Within HSE06 on r²SCAN geometries, an O atom (bonded to 2 Ga and 1 Zn; 3.56 Å from the defect) at an O vacancy holding one H (charge -1; as H on metal; the missing O was bonded to 2 In, 1 Ga and 1 Zn; nearest metals Ga at 1.7 Å, Zn at 2.6 Å, In at 2.6 Å, In at 3.0 Å and Zn at 3.4 Å) in reduced-density amorphous InGaZnO₄ (ρ = 4.75 g cm⁻³) (remark: such values missed their lab check; a learned potential made the glass; it may ionize in a larger cell; metals trap two of the electrons, and in HSE06 such forms are almost never as stable as charge +1; includes a lasting rearrangement of the glass) is found to have a ¹⁷O quadrupole coupling C_Q (eQV_zz/h) of 4.96 MHz. Within LAK on r²SCAN geometries, an O atom (bonded to 2 In, 1 Ga and 1 Zn; 3.85 Å from the defect) at interstitial H (charge -1; as a hydroxyl; nearest metals Zn at 2.1 Å, In at 2.4 Å, Zn at 2.5 Å, Zn at 2.6 Å and Zn at 2.9 Å) in amorphous InGaZnO_x (In/Ga/Zn molar ratio 5/1/6) (remark: such values missed their lab check; a learned potential made the glass; the structure isn't a minimum in HSE06; it may ionize in a larger cell; metals trap two of the electrons, and in HSE06 such forms are almost never as stable as charge +1; includes a lasting rearrangement of the glass) is found to have a ¹⁷O quadrupole coupling C_Q (eQV_zz/h) of -2.60 MHz.